Calculated properties

## W_Hf near the interface of monolayer WSe2 capped with amorphous HfO2, 3.4 Å into the amorphous HfO2 from interface 1, at a site bonded to 6 O, Fermi level at the VBM of monolayer WSe2, against bcc W and hcp Hf
r2SCAN+rVV10 results
remark: one site in one model; not checked against measurements
formation energy of the +2 charge state: 4.44 eV
formation energy of the +1 charge state: 4.86 eV
formation energy of the 0 charge state: 5.94 eV
formation energy of the -1 charge state: 7.67 eV

## near-interface O vacancy in a-SiO2/β-Ga2O3(-201), 3.0 Å into the amorphous SiO2 from interface 1, at a site bonded to 2 Si, Fermi level at the VBM of β-Ga2O3, against O2 molecules
HISS results
remark: one site in one model; not checked against measurements
formation energy of the +1 charge state: 3.60 eV
formation energy of the 0 charge state: 5.80 eV

## interstitial-type H defect near the interface of a monoclinic ZrO2(001) layer on non-crystalline SiO2, 0.1 Å into the amorphous SiO2 from interface 1, bonded to 1 O at charge +1, bonded to 1 Si + 1 Zr at charge -1, Fermi level at the VBM of monoclinic ZrO2, against H2 molecules
HISS results
remark: one site in one model; the H stays a proton, with its electrons on the stack's own atoms; a charge may be bound only by the small cell; not checked against measurements
formation energy of the 0 charge state: 1.60 eV

## CH3CHI on CO-precovered Rh(111) (9.9 CO/nm²), surface cell area 1.01 nm²
r2SCAN+rVV10//rev-vdW-DF2 results
remark: the same calculation in rev-vdW-DF2 missed its lab check on clean surfaces; the layer rearranges into a higher form than its reference, and a lower one may exist; an adsorbed state may be short-lived; the slab's lower magnetic state isn't used
E_f [CH4(g)/HI(g)/H2(g) reference]: 1.29 eV

## vacant S site near the amorphous SiO2/monolayer MoS2 interface, 1.5 Å into the monolayer MoS2 from interface 1, at a site bonded to 3 Mo, Fermi level at the VBM of monolayer MoS2, against orthorhombic S8
HISS results
remark: one site in one model; not checked against measurements
formation energy of the +1 charge state: 3.21 eV
formation energy of the 0 charge state: 3.16 eV

## fluorine-on-oxygen substitutional defect in InGaZnO4 (amorphous, low density, 5.24 g/cm³), 3-site mean, cations around the defect anion: 1 In and 2 Zn, E_C − E_F = 0, ref. ½F2 and ½O2
HSE06 results
remark: a learned potential made the glass; not checked against measurements
energy required to form the defect in charge state +1: -1.00 eV

## SiBr adsorbed on Sc/Si-terminated ScSi(010) (axes c < a < b)
rev-vdW-DF2 results
remark: this method missed its lab check; an adsorbate has partly split; some starts fell apart, so it may be short-lived
E_f [SiH4(g)/HBr(g)/H2(g) reference]: -2.24 eV

## CH3C(O)2CHC(CH3)O_ads on iridium (100)
rev-vdW-DF2 results
remark: this method missed its lab check
E_f [CH4(g)/H2O(g)/H2(g) reference]: 4.21 eV

## an O vacancy near the interface of nitrided SiO2 on Si(110), 3.4 Å into the amorphous SiO2 from interface 1, at a site bonded to 2 Si, Fermi level at the VBM of Si, against O2 molecules
r2SCAN results
remark: one site in one model; not checked against measurements
formation energy of the +2 charge state: 7.73 eV
formation energy of the +1 charge state: 7.44 eV
formation energy of the 0 charge state: 5.66 eV

## H interstitial near where HfO2 meets the (110) face of GaAs, 1.9 Å into the GaAs from interface 2, the lower (110) face of GaAs against HfO2, bonded to 1 As + 1 Ga at charge +1, bonded to 1 Ga at charge -1, Fermi level at the VBM of GaAs, against H2 molecules
r2SCAN results
remark: one site in one model; its depth differs with its charge; not checked against measurements
formation energy of the +1 charge state: 0.97 eV

## H_i in the interfacial region of GeO2 on Ge(111), 1.2 Å into the amorphous GeO2 from interface 1, bonded to 1 O at charge +1, bonded to 1 O at charge -1, Fermi level at the VBM of Ge, against H2 molecules
HISS results
remark: one site in one model; the H stays a proton, with its electrons on the stack's own atoms; not checked against measurements
formation energy of the 0 charge state: 0.55 eV
formation energy of the -1 charge state: 1.29 eV

## H at an interstitial site in amorphous In-Ga-Sn oxide (In:Ga:Sn = 4:1:1 at. ratio), site-averaged, E_F at the CBM, relative to ½H2
HSE06 (relaxed in HSE06) results
remark: a learned potential made the glass; not checked against measurements; some of its traps are shallow in r2SCAN, and may ionise in a larger cell
energy required to form the defect in charge state -1: 0.79 eV

## SiHI2 adsorbed on Si-terminated NiSi2(111) precovered with 8.7 Cl per nm², 1.15 nm² cell
optB88-vdW//rev-vdW-DF2 results
remark: the same calculation in rev-vdW-DF2 missed its lab check on clean surfaces; the surface itself rearranges; an adsorbed state may be short-lived
E_f [HI(g)/SiH4(g)/H2(g) reference]: -0.78 eV
shift in adsorption energy vs. the clean surface (positive if weaker): 1.80 eV

## Al(CH3)F adsorbed on the ZrAl3(110) surface, D0₂₃ structure, Al-terminated
RPBE//rev-vdW-DF2 results
remark: the same calculation in rev-vdW-DF2 missed its lab check
formation energy ΔE_f with respect to solid aluminum and gaseous CH4, HF and H2: -1.42 eV

## CH2 adsorbed on Mo(110) precovered with 4.5 N(CH3)2 per nm², 1.12 nm² cell
r2SCAN+rVV10//rev-vdW-DF2 results
remark: the same calculation in rev-vdW-DF2 missed its lab check on clean surfaces; the layer rearranges into a higher form than its reference, and a lower one may exist
ΔE_f [CH4(g)/H2(g) reference]: 0.51 eV
shift in adsorption energy vs. the clean surface (positive if weaker): 0.32 eV

## interstitial H near the interface of SiO2 on relaxed Si0.25Ge0.75(001), 1.0 Å into the amorphous SiO2 from interface 2, bonded to 1 Ge + 1 Si at charge +1, bonded to 1 Si at charge -1, Fermi level at the VBM of Si0.25Ge0.75, against H2 molecules
HSE06 results
remark: one site in one model; not checked against measurements
formation energy of the +1 charge state: 0.95 eV
formation energy of the 0 charge state: 1.52 eV